First-principles data

Task: estimate the optB86b-vdW on r2SCAN geometries result for bismuth diffusing by the vacancy mechanism in titanium silicocarbide (Ti3SiC2) (P63/mmc) (on the Si sublattice, in a pair with one Si vacancy) (remark: the same calculation in r2SCAN missed its lab check).
Answer: activation energy of diffusion at a fixed vacancy concentration 0.67 eV

Q: What does r2SCAN+rVV10 give for the etch step (*O)3SiF + HF(g) → (*O)2SiF2 + *OH (HF breaking the Si-O back bond) on α-cristobalite SiO2(101) surface with 4.9 NH2 groups per nm² (1.63 nm² surface cell) (remark: the surface is metastable, as it has a lower form)?
A: The Si-F distance at the transition state (a bond that the reaction forms) is 1.91 Å, the O-H distance at the transition state (a bond that the reaction forms) is 1.12 Å, the F-H distance at the transition state (a bond that the reaction breaks) is 1.26 Å, the Si-O distance at the transition state (a bond that the reaction breaks) is 1.75 Å and the lower bound on the transition state's imaginary frequency is 558 cm-1.

Q: What does r2SCAN+rVV10 give for an NbOI2-type monolayer of TiOCl2 (uniform polarization reversal at fixed lattice, s is the path length over all atoms) (remark: not checked against measurements)?
A: The polar displacement of the metals along the metal-oxygen chain axis at s = 0.08 Å is 0.18 Å, the polar displacement of the metals along the metal-oxygen chain axis at s = 0.15 Å is 0.15 Å, the polar displacement of the metals along the metal-oxygen chain axis at s = 0.23 Å is 0.10 Å, the polar displacement of the metals along the metal-oxygen chain axis at s = 0.34 Å is 0.02 Å and the polar displacement of the metals along the metal-oxygen chain axis at s = 0.46 Å is 0.00 Å.

Q: What does ωB97X-D3(BJ) give for the ligand redistribution SiF(CH3)3(g) + Al(CH3)3(g) → Si(CH3)4(g) + Al(CH3)2F(g)?
A: The Si-C distance (new bond in the first product) is 1.88 Å, the Si-C Mayer bond order (new bond in the first product) is 1.12, the Hirshfeld charge on the Si in the first product is 0.39 e, the Al-F distance (new bond in the second product) is 1.67 Å, the Al-F Mayer bond order (new bond in the second product) is 1.06 and the Hirshfeld charge on the Al in the second product is 0.65 e.

Task: estimate the DFT (r2SCAN) result for a native nitrogen interstitial in zinc-blende boron nitride (total spin moment of 2 μB in the +1 charge state and 1 μB in the 0 charge state) (remark: the carrier changes its orbital on the way; such barriers missed their lab check, and real ones can be far lower).
Answer: classical capture barrier from the configuration-coordinate curves (hole capture at charge 0) 0.23 eV and Marcus capture barrier (hole capture at charge 0) 0.18 eV

Q: What does HSE06 on r2SCAN geometries give for a Zn atom (neighbours O at 1.94, 1.99 and 2.03 Å; H at 1.67 Å; nearest metal Zn at 2.69 Å; 1.67 Å from the defect) at an O vacancy with one H 2.1 Å away (charge -1; as H on metal; the missing O was bonded to 1 Ga and 3 Zn; the metals nearest to the vacant site are Ga at 1.5 Å, Zn at 1.7 Å, Zn at 1.8 Å, Zn at 2.0 Å and Zn at 3.3 Å) in amorphous In-Ga-Zn oxide (In:Ga:Zn = 1:1:2) (remark: such values missed their lab check; a learned potential made the glass; it may ionize in a larger cell; metals trap two of the electrons, and in HSE06 such forms are almost never as stable as charge +1)?
A: The quadrupole coupling C_Q of ⁶⁷Zn is 10.8 MHz and the field-gradient asymmetry η is 0.81.

Q: What does HSE06 on r2SCAN geometries give for O_i at the As-terminated core of the 30° Shockley partial in boron arsenide (BAs) (F-43m) (Burgers vector 1/6⟨112⟩, line along ⟨110⟩, glide plane (111), core structure: glide set, with its core atoms paired along the line, one defect per 13.5 Å of line) (remark: the same calculation in r2SCAN missed its lab check in Si)?
A: The binding energy to the dislocation (positive if they attract, Fermi level 0.12 eV above the valence band) is 1.78 eV and the binding energy to the dislocation (positive if they attract, Fermi level 1.16 eV above the valence band) is 1.78 eV.

Task: estimate the r2SCAN+rVV10 result for the reaction WF6 → WF5* + F* (dissociative adsorption) on bare Rh(111) surface (0.99 nm² surface cell) (remark: r2SCAN+rVV10's magnetism here may be an artefact; the saddle covers only part of the step; the saddle may be that of another motion).
Answer: zero-point correction to the activation barrier (from the adsorbed state) -0.02 eV and zero-point correction to the transition-state energy (relative to the separated reactants) -0.03 eV

Task: estimate the optB88-vdW//rev-vdW-DF2 result for MoO2F2* → MoOF2* + O* on Mo(110) precovered with 10.7 O/nm² (surface cell area 1.12 nm²) (remark: the same calculation in rev-vdW-DF2 missed its lab check on clean surfaces' barriers; the layer has a lower arrangement that the search missed; the barrier may be far too high, as the path may not begin at the reactant's lowest pose; the layer rearranges into a higher form than its reference, and a lower one may exist).
Answer: energy of the transition state relative to the gas-phase reactant -1.59 eV

Q: What does one-shot HSE06 on r2SCAN+rVV10 orbitals and geometries give for a freestanding (001)-oriented monoclinic ZrO2 (P21/c) thin film with a thickness of 6 cation layers (2×1 cell, bare, 2 Y on Zr sites and 1 O vacancy per 54 Å² cell, dopants in the middle layers) (remark: not checked against measurements; the doped film is only metastable)?
A: The solution energy (taking up bixbyite Y2O3 and giving off monoclinic ZrO2) is 0.534 eV per Y.

Task: estimate the harmonic transition-state theory on r2SCAN+rVV10//rev-vdW-DF2 result for Si2Cl6(a) → SiCl2SiCl3(a) + Cl(a) on Si-terminated Mo3Si(110) predosed to a coverage of 14.8 F atoms/nm² (surface cell area 1.35 nm²) (remark: the same calculation in rev-vdW-DF2 missed its lab check on clean surfaces' barriers; the layer has a lower arrangement that the search missed; the surface itself rearranges; counts from the reactant's rearranged layer; the top may be too high, as its layer is in a higher form than the reactant's; may include a further rebuilding of the surface; a lower path may have been missed; may be too fast, as any rise to the separated fragments isn't counted).
Answer: log10 of the reaction probability per collision from the gas (300 °C, if the layer doesn't block it) -21.9

Q: What does r2SCAN+rVV10 give for Pd_4/1T-HfS2 (monolayer) (lowest-energy structure found, unreacted with the surface) (remark: this method missed its lab check)?
A: The binding energy per atom against isolated adatoms (positive if bound) is -0.26 eV, the energy to detach one atom as an isolated adatom is -0.49 eV and the binding energy per atom against free atoms (positive if bound) is 3.41 eV.

Q: What does harmonic transition-state theory on rev-vdW-DF2 give for the reaction CH2C(CH)CH2* → CH2C(C)CH2* + H* on Al-terminated Ni2Al3(10-11) (remark: this method missed its lab check on barriers)?
A: The log10 of the forward rate constant in s⁻¹ (200 °C) is -3.1, the log10 of the forward rate constant in s⁻¹ (300 °C) is -0.2, the log10 of the forward rate constant in s⁻¹ (400 °C) is 1.9 and the log10 of the backward rate constant in s⁻¹ (300 °C, per site at unit coverages) is 0.0.

Task: estimate the DFT (PBEsol) result for a CuInP2S6-type monolayer of AgBiP2Se6 at the transition state of uniform polarization reversal (the polar form is taken with its dipole pointing up, doped by two symmetric gates, carriers at 300 K, atoms held fixed) (remark: not checked against measurements).
Answer: electronic free energy relative to its polar form with 10×10¹³ holes per cm² -15.02 meV per 10-atom cell, electronic free energy relative to its polar form with 3×10¹³ holes per cm² 25.87 meV per 10-atom cell, electronic free energy relative to its polar form with 1×10¹³ holes per cm² 36.93 meV per 10-atom cell, electronic free energy relative to its polar form with no carriers 42.37 meV per 10-atom cell, electronic free energy relative to its polar form with 1×10¹³ electrons per cm² 43.44 meV per 10-atom cell and electronic free energy relative to its polar form with 3×10¹³ electrons per cm² 43.68 meV per 10-atom cell

Task: estimate the PBEsol at r2SCAN's lattice result for S on N's site next to a vacancy of N in wurtzite GaN (P63mc) (charge 0, Cs symmetry, local vibrational mode: the 3rd highest of 3, in a phonon gap) (remark: its lab check passed, but had no case like this; the structure may be metastable in r2SCAN).
Answer: harmonic wavenumber 344 cm-1

Task: estimate the hybrid DFT (HSE06) result for a Ge dangling bond (backed by three O) near the interface of nitrided GeO2 on Ge(001) (5.1 Å into the amorphous GeO2 from interface 1, total charge 0, reaction: Ge• + H2O → Ge-OH + H) (remark: one path at one site in one model; the released atom ends up bonded, not free; an end point may not be fully relaxed; more than one step, with one saddle converged; not checked against measurements).
Answer: forward barrier 1.69 eV

Q: What does rev-vdW-DF2 give for the band of the Si-H stretch of SiH bonded to three Si (one mode per cell) at the reacting site before the step Br* + H* → HBr(g) (at the two atoms of one dimer (Si-Br and Si-H)) on otherwise clean Si(001)-2×1 (2.4 nm² cell)?
A: The harmonic wavenumber is 2097 cm-1.

Task: estimate the HISS result for interstitial hydrogen near the interface between amorphous SiO2 and monolayer MoS2 (depth of 5.1 Å in amorphous SiO2 from interface 2, 1 O neighbor(s) in charge state +1, 1 Si neighbor(s) in charge state -1) (remark: one site in one model; shallow levels aren't counted; its depth differs with its charge).
Answer: stable charge with the Fermi level at the VBM of monolayer MoS2 1 e and stable charge with the Fermi level at the CBM of monolayer MoS2 -1 e

Task: estimate the hybrid DFT (HSE06) result for a three-coordinated Si dangling-bond site (all three neighbours O) near the interface of SiO2 on a Si(001) substrate, interface model 3 (3.6 Å into the amorphous SiO2 from interface 2, total charge 0, reaction: Si• + H2S → Si-SH + H) (remark: one path at one site in one model; not checked against measurements).
Answer: forward barrier 0.19 eV, reverse barrier 0.10 eV and reaction energy (final less initial state) 0.09 eV

Task: estimate the r2SCAN with a full core hole result for an O atom (neighbours Ga at 1.83 Å (which has 3 O), Ga at 1.98 Å (5 O), Ga at 2.07 Å (5 O); 2.87 Å from the defect) at an O vacancy (charge 0; the missing O was bonded to 2 Ga and 1 Zn; nearest metals Ga at 1.5 Å, Ga at 1.6 Å, Zn at 1.6 Å, Zn at 3.7 Å and Ga at 3.8 Å) in amorphous Ga-Zn-O with Ga:Zn = 2:1 (spectral broadening 1 eV, measured ZnO peak used as the energy calibration standard) (remark: such values missed their lab check; a learned potential made the glass).
Answer: onset of the O K-edge absorption (where the cross-section reaches 0.25 Mb) 531.68 eV, centroid of the O K-edge absorption (over 528 to 548 eV) 538.97 eV, peak energy of the O K-edge absorption (1st of 2 peaks) 534.3 eV and peak energy of the O K-edge absorption (2nd of 2 peaks) 539.4 eV

Q: What does LAK on r2SCAN geometries give for an O atom (bonded to 3 Ga; 1.87 Å from the defect) at interstitial H (charge -1; as a hydroxyl; nearest metals Ga at 2.5 Å, Ga at 2.5 Å, Ga at 2.6 Å, Ga at 2.6 Å and Ga at 3.0 Å) in amorphous In-Ga-O with In:Ga = 1:5 (remark: such values missed their lab check; a learned potential made the glass; metals trap two of the electrons, and in HSE06 such forms are almost never as stable as charge +1)?
A: The quadrupole coupling C_Q of ¹⁷O is 3.34 MHz.

Q: What does DFT (r2SCAN) give for an O atom (bonded to 4 Zn; 2.89 Å from the defect) at an O vacancy with one H 3.6 Å away (charge -1; as H on metal; the missing O was bonded to 4 Zn; the metals nearest to the vacant site are Zn at 1.6 Å, In at 1.6 Å, Zn at 1.9 Å, Zn at 3.3 Å and Zn at 3.5 Å) in amorphous In-Ga-Zn oxide (In:Ga:Zn = 1:3:6) (remark: such values missed their lab check; a learned potential made the glass; metals trap two of the electrons, and in HSE06 such forms are almost never as stable as charge +1)?
A: The quadrupole coupling C_Q of ¹⁷O is 2.25 MHz and the field-gradient asymmetry η is 0.74.

Q: What does DFT (r2SCAN) give for an O atom (neighbours Ga at 1.83 Å (which has 4 O), Ga at 1.85 Å (3 O), Ga at 1.90 Å (5 O); 3.36 Å from the defect) at an O vacancy holding one H (charge 0; as H on metal; the missing O was bonded to 3 Ga; nearest metals Ga at 1.6 Å, Ga at 1.7 Å, Ga at 2.3 Å, Ga at 3.3 Å and Ga at 3.4 Å) in amorphous Ga-Zn-O with Ga:Zn = 5:1 (remark: not checked against measurements; a learned potential made the glass; this form is never the stable one in HSE06)?
A: The isotropic ¹⁷O hyperfine coupling is -64.7 MHz, the principal ¹⁷O hyperfine value (smallest in size) is -53.7 MHz, the principal ¹⁷O hyperfine value (middle in size) is -54.0 MHz and the principal ¹⁷O hyperfine value (largest in size) is -86.4 MHz.

Task: estimate the optB88-vdW//rev-vdW-DF2 result for (CH3)2NNH2(ads) → CH3N(CH2)NH2(ads) + H(ads) on Ru(0001) at a NH precoverage of 9.8 nm⁻² (surface cell area 1.02 nm²) (remark: the same calculation in rev-vdW-DF2 missed its lab check on clean surfaces' barriers; the layer rearranges into a higher form than its reference, and a lower one may exist).
Answer: activation barrier from the adsorbed reactant 1.16 eV and energy of the transition state relative to the gas-phase reactant 0.41 eV

Q: What does ωB97M-V/SMD//B3LYP-D4 give for the cleavage of the SiH2-Si backbond by NH2O⁻ in water on an edge of the H-capped Si10 cage model of Si(100) (explicit solvation by 3 further H2O, 1 mol dm⁻³ etchant, by an associative mechanism) (remark: this method missed its lab check)?
A: The Gibbs energy of the reactant complex relative to the separated reactants (25 °C) is 21.3 kJ/mol, the Gibbs energy of the first transition state relative to the separated reactants (Si-O forms, 25 °C) is 21.6 kJ/mol, the Gibbs energy of the first intermediate relative to the separated reactants (adduct, 25 °C) is 0.0 kJ/mol, the Gibbs energy of the second transition state relative to the separated reactants (Si-Si breaks, 25 °C) is 29.4 kJ/mol, the Gibbs energy of the second intermediate relative to the separated reactants (with the bond broken and a new group on the center, 25 °C) is 5.0 kJ/mol and the Gibbs energy of the third intermediate relative to the separated reactants (with the bond broken and a new group on the center, 25 °C) is 36.9 kJ/mol.

Q: What does DFT (r2SCAN) give for a free-standing [2-1-10] NW (diameter 1.06 nm) of Al3Cu2 (P-3m1) (25 atoms per unit cell, composition Al15Cu10, competing nonmagnetic solution) (remark: not checked against measurements; not relaxed again in its lowest spin state; another spin state competes; the magnetic state may be spurious)?
A: The ballistic conductance per cross-sectional area (300 K, current along the wire) is 0.644 ×10¹⁵ S/m².

Task: estimate the r2SCAN on r2SCAN+rVV10 geometries result for reacted WCl6 (split into Cl5W (on Hf and O) and Cl (on Hf)) on amorphous HfO2 with 6.7 OH per nm² (coverage 0.84 per nm²) (remark: one small patch, and a learned potential made the glass; other products may be lower).
Answer: shift of the vacuum level by the adsorbate (relative to the adsorbate-free surface) 0.92 eV

Q: What does r2SCAN+rVV10 give for BCl3 on hydroxylated SrO-terminated tetragonal SrTiO3(001) with 3.3 μ2-OH (Sr–OH–Sr) and 3.3 lattice OH per nm² (molecular adsorption, coverage 0.83 nm⁻²) (remark: not checked against measurements; the real surface's reconstruction is left out; the surface is metastable, as it has a lower form; at best metastable, as a reacted form is lower in r2SCAN+rVV10; a bond of the surface opens)?
A: The adsorption energy (negative if bound) is -3.31 eV.

Task: estimate the PBEsol ΔSCF on HSE06 geometries result for an O atom (bonded to 3 Hf at 2.00 to 2.22 Å; 2.8 Å from the defect's centre; 1.9 Å into the amorphous HfO2 from the interface) at an O vacancy (charge 0; 0.7 Å into the amorphous In3GaZn2O8 from the interface) in a stack of a-HfO2/a-In3GaZn2O8 stack (remark: atoms' shifts narrowly missed their lab check; one small model of the interface).
Answer: core-level O 1s binding-energy shift (relative to the same atom without the defect) 0.00 eV, initial-state part of the O 1s shift (relative to the same atom without the defect) 0.08 eV and final-state (screening) part of the O 1s shift (relative to the same atom without the defect) -0.08 eV

Q: What does r2SCAN with HSE06 band edges give for Rh on In's site in InAlP2 (P-4m2) (remark: such peaks were too low in GaN)?
A: The emission peak if radiative (hole capture at charge -1) is 1.12 eV.

Q: What does ωB97M-V//ωB97X-D3(BJ) give for the gas-phase dissociation VH(NHMe)3⁻ → V(NHMe)3 + H⁻ (remark: not checked against measurements)?
A: The dissociation energy at 0 K is 2.62 eV.

Task: estimate the DFT (r2SCAN) result for an In atom (bonded to 6 O at 2.09 to 2.43 Å) in amorphous In-Zn-O with In:Zn = 5:1 (quenched structure 4, no defects) (remark: such values missed their lab check, which had only other elements; a learned potential made the glass).
Answer: quadrupole coupling C_Q of ¹¹⁵In 103 MHz and field-gradient asymmetry η 0.23